With r²SCAN+rVV10, we obtain for a-Zr$_{19.2}$Al$_{17}$O$_{63.8}$ (remark: a learned potential made the glass) a clamped-ion relative permittivity of 3.96 and a static dielectric constant of 18.3.
Calculations on a-La$_2$Hf$_2$O$_7$ with r²SCAN+rVV10 (remark: a learned potential made the glass) yield a clamped-ion relative permittivity of 4.26 and a static dielectric constant of 25.0.
Calculations on a-Ti$_{19.8}$Bi$_{16.2}$O$_{64}$ with r²SCAN+rVV10 (remark: a learned potential made the glass) yield a clamped-ion relative permittivity of 5.43 and a static dielectric constant of 33.1.
Calculations on amorphous arsenic-tellurium-sulfur (35 at.% As, 53 at.% Te and 12 at.% S) with r²SCAN+rVV10 (remark: a learned potential made the glass) yield a clamped-ion relative permittivity of 14.5 and a static dielectric constant of 29.7.
With r²SCAN+rVV10, we obtain for amorphous Si47B29Al16Ge8 oxide (remark: a learned potential made the glass) a clamped-ion relative permittivity of 2.23 and a static dielectric constant of 4.38.
With r²SCAN+rVV10, we obtain for amorphous Ge30As6Te64 (remark: a learned potential made the glass) a clamped-ion relative permittivity of 15.8 and a static dielectric constant of 26.5.
Calculations on a-Ti$_{20.9}$Hf$_{10.6}$Pb$_{2.7}$O$_{65.8}$ with r²SCAN+rVV10 (remark: a learned potential made the glass) yield a clamped-ion relative permittivity of 5.13 and a static dielectric constant of 29.9.
With r²SCAN+rVV10, we obtain for a-In$_{17.1}$Ga$_{10.6}$Ge$_{10.2}$O$_{62}$ (remark: a learned potential made the glass) a clamped-ion relative permittivity of 3.77 and a static dielectric constant of 12.1.
Calculations on amorphous B47N46C7 at 3.114 g/cm³ with r²SCAN+rVV10 (remark: a learned potential made the glass; the glass is under strong stress) yield a clamped-ion relative permittivity of 5.41 and a static dielectric constant of 9.97.
With r²SCAN+rVV10, we obtain for amorphous La41Si40Zr19 oxide (remark: a learned potential made the glass) a clamped-ion relative permittivity of 3.53 and a static dielectric constant of 16.3.
Calculations on amorphous Al64B21Zr15 oxynitride with 14% N with r²SCAN+rVV10 (remark: a learned potential made the glass) yield a clamped-ion relative permittivity of 3.26 and a static dielectric constant of 9.90.
Calculations on amorphous germanium-arsenic-tellurium (26 at.% Ge, 30 at.% As and 44 at.% Te) with r²SCAN+rVV10 (remark: a learned potential made the glass) yield a clamped-ion relative permittivity of 16.7 and a static dielectric constant of 26.7.
Calculations on a-Sn$_{10.6}$In$_{10.3}$Ga$_{9.5}$Si$_{6.2}$O$_{63.4}$ with r²SCAN+rVV10 (remark: a learned potential made the glass) yield a clamped-ion relative permittivity of 3.66 and a static dielectric constant of 11.8.
With r²SCAN+rVV10, we obtain for a-Si$_{24.7}$Al$_{6.1}$Mg$_{5.3}$Zr$_{4.5}$O$_{32.7}$N$_{26.7}$ (remark: a learned potential made the glass) a clamped-ion relative permittivity of 3.49 and a static dielectric constant of 9.16.
With r²SCAN+rVV10, we obtain for amorphous Hf-doped Nb$_2$O$_5$ (24 cation % Hf) (remark: a learned potential made the glass) a clamped-ion relative permittivity of 4.43 and a static dielectric constant of 21.4.
Calculations on amorphous Si46Mg22Al17Zr15 oxide with r²SCAN+rVV10 (remark: a learned potential made the glass) yield a clamped-ion relative permittivity of 2.77 and a static dielectric constant of 8.08.
Calculations on a-Hf$_{21.5}$Al$_{9.2}$Si$_{9.2}$O$_{30.1}$N$_{30.1}$ with r²SCAN+rVV10 (remark: a learned potential made the glass) yield a clamped-ion relative permittivity of 4.78 and a static dielectric constant of 16.8.
With r²SCAN+rVV10, we obtain for a-Si:H (42 at.% H, ρ = 1.839 g/cm³) (remark: a learned potential made the glass) a clamped-ion relative permittivity of 8.40 and a static dielectric constant of 10.1.
With r²SCAN+rVV10, we obtain for amorphous arsenic-antimony-tellurium (29 at.% As, 20 at.% Sb and 51 at.% Te) (remark: a learned potential made the glass) a clamped-ion relative permittivity of 18.1 and a static dielectric constant of 35.9.
Calculations on a-Ta$_{22.1}$Al$_{5.3}$Y$_{3.7}$O$_{68.8}$ with r²SCAN+rVV10 (remark: a learned potential made the glass) yield a clamped-ion relative permittivity of 3.91 and a static dielectric constant of 15.7.
With r²SCAN+rVV10, we obtain for a-Si$_{26}$B$_{11.8}$Al$_{4.2}$O$_{22}$N$_{36}$ (remark: a learned potential made the glass) a clamped-ion relative permittivity of 3.33 and a static dielectric constant of 6.59.
With r²SCAN+rVV10, we obtain for a-Si$_{35.1}$B$_{2.2}$O$_{40.7}$N$_{21.9}$ (remark: a learned potential made the glass; the cells have voids) a clamped-ion relative permittivity of 2.74 and a static dielectric constant of 5.29.
With r²SCAN+rVV10, we obtain for a-(Ti$_{0.9}$Si$_{0.1}$)O$_2$ (remark: a learned potential made the glass) a clamped-ion relative permittivity of 5.18 and a static dielectric constant of 26.3.
Calculations on amorphous Sn65In28Ga7 oxide with r²SCAN+rVV10 (remark: a learned potential made the glass) yield a clamped-ion relative permittivity of 4.31 and a static dielectric constant of 16.5.
Calculations on a-Hf$_{18.3}$Si$_{8.1}$Al$_{3.7}$Ti$_{3.7}$O$_{66}$ with r²SCAN+rVV10 (remark: a learned potential made the glass) yield a clamped-ion relative permittivity of 3.69 and a static dielectric constant of 13.8.
With r²SCAN+rVV10, we obtain for a-Si$_{20.2}$Al$_{12.9}$Hf$_{7.3}$O$_{29.8}$N$_{29.8}$ (remark: a learned potential made the glass) a clamped-ion relative permittivity of 3.72 and a static dielectric constant of 9.69.
Calculations on a-La$_{24.8}$Hf$_{9.2}$Ta$_3$O$_{63}$ with r²SCAN+rVV10 (remark: a learned potential made the glass) yield a clamped-ion relative permittivity of 4.32 and a static dielectric constant of 26.0.
Calculations on amorphous Ta/Hf/La-doped Al$_2$O$_3$ (7 cation % Ta, 6 cation % Hf and 6 cation % La) with r²SCAN+rVV10 (remark: a learned potential made the glass) yield a clamped-ion relative permittivity of 3.17 and a static dielectric constant of 12.1.
Calculations on amorphous Hf56Sc33Si11 oxynitride with 50% N with r²SCAN+rVV10 (remark: a learned potential made the glass) yield a clamped-ion relative permittivity of 5.51 and a static dielectric constant of 22.5.
Calculations on a-Al$_{19}$Si$_{17.5}$O$_{63.5}$ with r²SCAN+rVV10 (remark: a learned potential made the glass) yield a clamped-ion relative permittivity of 2.44 and a static dielectric constant of 5.97.
Calculations on a-Si$_{28.7}$Al$_{10.1}$O$_{38.6}$N$_{22.6}$ with r²SCAN+rVV10 (remark: a learned potential made the glass) yield a clamped-ion relative permittivity of 3.05 and a static dielectric constant of 6.68.
Calculations on a-Si$_{12.4}$B$_{11.4}$P$_{9.7}$O$_{66.4}$ with r²SCAN+rVV10 (remark: a learned potential made the glass) yield a clamped-ion relative permittivity of 2.25 and a static dielectric constant of 4.21.